DFT results

(O$_{2}$)ZrF$_{5}$ [No. 65] / HSE06 / calculated electronic band gap: 1.10 eV
Zn$_{2}$Ge$_{2}$AsP$_{3}$ [No. 5] / HSE06 / calculated electronic band gap: 1.80 eV
Na$_{2}$LaTmTe$_{4}$ [No. 10] / HSE06 (remark: 4f levels left out) / calculated electronic band gap: 1.90 eV
BaPbSn [No. 156] / HSE06 / calculated electronic band gap: 0.19 eV
RbErS$_{2}$ [No. 166] / r2SCAN+rVV10 (remark: 4f levels left out) / calculated electronic band gap: 2.63 eV
CaY$_{2}$Te$_{2}$Se$_{2}$ [No. 10] / HSE06 / calculated electronic band gap: 1.72 eV
K2NaTlF6 [Fm-3m] / HSE06 / calculated electronic band gap: 5.70 eV
CsTi2Br7 [P21/m] / HSE06 / calculated electronic band gap: 2.70 eV
Rb$_{2}$WF$_{7}$ [No. 31] / r2SCAN+U / calculated electronic band gap: 2.05 eV
Y6NiS5 [C2/m] / HSE06 / calculated electronic band gap: 0.00 eV
PbYInBr$_{6}$ [No. 163] / HSE06 / calculated electronic band gap: 3.77 eV
KBiCuBr$_{6}$ [No. 5] / r2SCAN+U+rVV10 / calculated electronic band gap: 0.93 eV
Cs$_{2}$GeH$_{4}$ [No. 11] / HSE06 / calculated electronic band gap: 3.03 eV
C$_{8}$H$_{8}$CdN$_{4}$S$_{2}$ [No. 15] / HSE06 / calculated electronic band gap: 4.37 eV
Ag$_{2}$AlF$_{5}$ [No. 71] / HSE06 / calculated electronic band gap: 3.54 eV
Sr$_{3}$Ag [No. 62] / r²SCAN / calculated electronic band gap: 0.00 eV